Task: estimate the DFT-r2SCAN result for PtAg2 (P-3m1).
Answer: average Pt Bader charge -0.25 e and average Ag Bader charge 0.12 e

Task: estimate the r2SCAN+rVV10 result for TlAcTe2 (R-3m).
Answer: average Tl Bader charge 0.49 e, average Ac Bader charge 1.90 e and average Te Bader charge -1.19 e

Q: What does DFT-r2SCAN give for Chevrel-phase YMo6S8?
A: The average Y Bader charge is 2.07 e, the average Mo Bader charge is 0.98 e and the average S Bader charge is -1.00 e.

Task: estimate the DFT-r2SCAN result for Y2Cu2Au (C2/m).
Answer: average Y Bader charge 1.64 e, average Cu Bader charge -0.91 e and average Au Bader charge -1.47 e

Q: What does r2SCAN+U give for Ba2CeNiO5 (Cmc21)?
A: The average Ba Bader charge is 1.55 e, the average Ce Bader charge is 2.27 e, the average Ni Bader charge is 1.19 e and the average O Bader charge is -1.31 e.

Task: estimate the DFT-r2SCAN result for Ca2MgNi4P3 (P-4m2).
Answer: average Ca Bader charge 1.37 e, average Mg Bader charge 1.53 e, average Ni Bader charge -0.33 e and average P Bader charge -0.99 e

Q: What does r2SCAN+rVV10 give for Y4Sb2Te (I-42d)?
A: The average Y Bader charge is 1.45 e, the average Sb Bader charge is -2.04 e and the average Te Bader charge is -1.71 e.

Task: estimate the DFT-r2SCAN result for Th2Mn12P7 (P-6).
Answer: average Th Bader charge 1.70 e, average Mn Bader charge 0.56 e and average P Bader charge -1.45 e

Task: estimate the DFT-r2SCAN result for YNiZnGe2 (I-4m2).
Answer: average Y Bader charge 1.68 e, average Ni Bader charge -0.33 e, average Zn Bader charge 0.18 e and average Ge Bader charge -0.76 e

Q: What does r2SCAN+U+rVV10 give for Li2MnBr6 (P-31m)?
A: The average Li Bader charge is 0.90 e, the average Mn Bader charge is 1.44 e and the average Br Bader charge is -0.54 e.

Task: estimate the DFT-r2SCAN result for Zr2TaC2 (C2/c).
Answer: average Zr Bader charge 1.58 e, average Ta Bader charge 1.14 e and average C Bader charge -2.15 e

Q: What does DFT-r2SCAN give for Ca2IrPtGe4 (Amm2)?
A: The average Ca Bader charge is 1.39 e, the average Ir Bader charge is -1.29 e, the average Pt Bader charge is -1.29 e and the average Ge Bader charge is -0.05 e.

Task: estimate the r2SCAN+rVV10 result for antifluorite K2Se (Fm-3m).
Answer: average K Bader charge 0.77 e and average Se Bader charge -1.54 e

Q: What does r2SCAN+rVV10 give for LuSbI6 (C2)?
A: The average Lu Bader charge is 1.91 e, the average Sb Bader charge is 1.06 e and the average I Bader charge is -0.50 e.

Q: What does r2SCAN+rVV10 give for SbS (P-3m1)?
A: The average Sb Bader charge is 0.84 e and the average S Bader charge is -0.84 e.

Task: estimate the DFT-r2SCAN result for YRhBC (P4/nmm).
Answer: average Y Bader charge 1.91 e, average Rh Bader charge -0.43 e, average B Bader charge 0.76 e and average C Bader charge -2.25 e